Pd2GeO6 (C2/m, monoclinic); HSE06; computed smallest direct gap 3.202 eV
InGaAl2P4 (Amm2, orthorhombic), +0.5% (001) biaxial strain; r2SCAN; computed smallest direct gap 1.735 eV
K2NiF4-type dicalcium silicate (I4/mmm, tetragonal); HSE06; computed smallest direct gap 6.970 eV
In2ZrF6 (C2/m, monoclinic), -1% uniaxial strain parallel to [100]; HISS; computed smallest direct gap 4.019 eV
SrScAlTeSe3 (Aem2); mTASK; computed smallest direct gap 3.325 eV
LaCu2InO4 (P-3m1, trigonal); PBEsol; computed smallest direct gap 0.536 eV
scandium(III) sulfide (C2/m, monoclinic); DD-r2SCANH; computed smallest direct gap 2.533 eV; vs measured: Sc2S3 (Fddd): band gap 2.78 eV
bismite (bismuth oxide), +1.6% biaxial strain parallel to (001), zero out-of-plane strain; B3LYP; computed smallest direct gap 4.094 eV; vs measured: unstrained Bi2O3 (β, tetragonal, P-421c): band gap 2.58 eV
InGa3Al2Sb6 (Pmm2); PBEsol; computed smallest direct gap 0.174 eV
Na2TlGaSe6 (Cm, monoclinic); r2SCAN; computed smallest direct gap 0.224 eV
AuIrSe2 (R-3m, rhombohedral), lattice parameters set to AuIrS2 values; LDA; computed smallest direct gap 1.269 eV
KNa2PO4 (I-42m); LAK; computed smallest direct gap 5.269 eV
ordered In0.4Al0.6As (Imm2, orthorhombic); PBEsol; computed smallest direct gap 0.869 eV
Sr5Se4Te (Immm); HSE06; computed smallest direct gap 2.971 eV
In3Al3P5Sb (P3m1); HSE06; computed smallest direct gap 0.293 eV
ordered Ge0.5Si0.5O2 (Cmmm, orthorhombic), at 8 GPa; HSEsol; computed smallest direct gap 5.586 eV